First-principles data

Calculations on Rh(EtCp)(chd) adsorbed on Rh(211) precovered with 7.9 NH per nm² (1.78 nm² cell, chd: 1,3-cyclohexadiene) with rev-vdW-DF2 yield a net QTAIM charge on the adsorbate of -0.04 e, an adsorption-induced work function change of 0.15 eV and a highest harmonic vibrational frequency of the adsorbate of 3144 cm^-1. With rev-vdW-DF2, we obtain for Ta(CH2) adsorbed on N-terminated ε-TaN(10-11) a net QTAIM charge on the adsorbate of 0.57 e, a work function shift on adsorption at 1 adsorbate per 1.12 nm² of -0.22 eV and a highest harmonic vibrational frequency of the adsorbate of 3071 cm^-1. With rev-vdW-DF2, we obtain for CH3N(CH2)CHCH adsorbed on Co/Si-terminated CoSi2(110) a net QTAIM charge on the adsorbate of -1.67 e, a work function shift on adsorption at 1 adsorbate per 1.21 nm² of -0.87 eV and a highest harmonic vibrational frequency of the adsorbate of 3043 cm^-1. Calculations on atomic N adsorbed on fluorinated MgO(111), with 13.1 bridging F per nm² (coverage 1.09 per nm²) with r2SCAN+rVV10 yield a net atoms-in-molecules (Bader) charge on the adsorbate of 0.00 e, a shift in the local vacuum level above the surface upon adsorption of 0.00 eV and an adsorbate spin magnetic moment from Hirshfeld partitioning (absolute value) of 2.95 Bohr magnetons. Calculations on Mo((CH3)3CN)(N(CH3)2)2 adsorbed on Mo/Si-terminated tetragonal MoSi2(110) with rev-vdW-DF2 yield a net QTAIM charge on the adsorbate of -0.32 e, a work function shift on adsorption at 1 adsorbate per 1.61 nm² of -0.91 eV and a highest harmonic vibrational frequency of the adsorbate of 3049 cm^-1. With rev-vdW-DF2, we obtain for Hf(HN(CH3)2)(N(CH3)2)Cp(NH) adsorbed on Hf/N-terminated HfN(100) (remark: some starts fell apart, so it may be short-lived) a net QTAIM charge on the adsorbate of -1.08 e, a work function shift on adsorption at 1 adsorbate per 1.54 nm² of -0.58 eV and a highest harmonic vibrational frequency of the adsorbate of 3403 cm^-1. Calculations on adsorbed Ni(PF₃) on Al-terminated NiAl(100) with rev-vdW-DF2 yield a net QTAIM charge on the adsorbate of -2.03 e, a work function shift on adsorption at 1 adsorbate per 1.0 nm² of 0.72 eV and a highest harmonic vibrational frequency of the adsorbate of 815 cm^-1. With rev-vdW-DF2, we obtain for Al(C2H5)3 adsorbed on Al-terminated γ-TiAl(110) precovered with 7.3 Br per nm² (1.37 nm² cell) (remark: the surface itself rearranges; the layer has a lower arrangement that the search missed; may include a further rebuilding of the surface) a net QTAIM charge on the adsorbate of 0.03 e, an adsorption-induced work function change of -0.62 eV and a highest harmonic vibrational frequency of the adsorbate of 3018 cm^-1.